Task: estimate the r²SCAN+U result for Na6Mn2V4O15 in P2/c.
Answer: V<sub>zz</sub>(Mn) 2.67 ×10²¹ V/m², η of the EFG at Mn 0.56, magnitude of e²qQ/h at the Mn site 21.3 MHz and Mn NQR frequency ν<sub>NQR</sub> (highest line) 6.06 MHz

Task: estimate the r2SCAN result for AgSn in P2<sub>1</sub>/m.
Answer: V<sub>zz</sub>(Ag) 1.56 ×10²¹ V/m², η of the EFG at Ag 0.73, V<sub>zz</sub>(Sn) -9.24 ×10²¹ V/m² and η of the EFG at Sn 0.05

Q: What does r2SCAN give for LaInAl in Pnma?
A: The V<sub>zz</sub>(La) is 1.29 ×10²¹ V/m², the η of the EFG at La is 0.72, the magnitude of e²qQ/h at the La site is 6.40 MHz, the La NQR frequency ν<sub>NQR</sub> (highest line) is 1.30 MHz, the V<sub>zz</sub>(In) is 7.11 ×10²¹ V/m² and the η of the EFG at In is 0.14.

Task: estimate the r²SCAN+U result for YUF<sub>6</sub> in Fm-3m.
Answer: V<sub>zz</sub>(Y) 0.00 ×10²¹ V/m², V<sub>zz</sub>(U) 0.00 ×10²¹ V/m², V<sub>zz</sub>(F) 3.40 ×10²¹ V/m² and η of the EFG at F 0.00

Task: estimate the r²SCAN+rVV10 result for La<sub>2</sub>OTe<sub>2</sub> in Ibam.
Answer: V<sub>zz</sub>(La) 16.9 ×10²¹ V/m², η of the EFG at La 0.45, magnitude of e²qQ/h at the La site 84.3 MHz, La NQR frequency ν<sub>NQR</sub> (highest line) 17.7 MHz, V<sub>zz</sub>(O) 1.01 ×10²¹ V/m² and η of the EFG at O 0.19

Task: estimate the r2SCAN result for Cs<sub>2</sub>Pb(OH)<sub>6</sub> in R-3.
Answer: V<sub>zz</sub>(O) -11.9 ×10²¹ V/m², η of the EFG at O 0.89, magnitude of e²qQ/h at the O site 7.36 MHz, O NQR frequency ν<sub>NQR</sub> (highest line) 1.98 MHz, V<sub>zz</sub>(H) 3.95 ×10²¹ V/m² and η of the EFG at H 0.04

Q: What does r²SCAN+rVV10 give for BaYAgTe<sub>3</sub> in P2<sub>1</sub>/m?
A: The V<sub>zz</sub>(Ag) is 1.64 ×10²¹ V/m², the η of the EFG at Ag is 0.07, the V<sub>zz</sub>(Ba) is 2.52 ×10²¹ V/m², the η of the EFG at Ba is 0.84, the magnitude of e²qQ/h at the Ba site is 14.4 MHz and the Ba NQR frequency ν<sub>NQR</sub> (highest line) is 8.00 MHz.

Task: estimate the r²SCAN+rVV10 result for ErAgP<sub>2</sub>Se<sub>6</sub> in P-31c.
Answer: V<sub>zz</sub>(Ag) -1.60 ×10²¹ V/m², η of the EFG at Ag 0.00, V<sub>zz</sub>(P) -0.027 ×10²¹ V/m², η of the EFG at P 0.00, V<sub>zz</sub>(Se) 44.5 ×10²¹ V/m² and η of the EFG at Se 0.13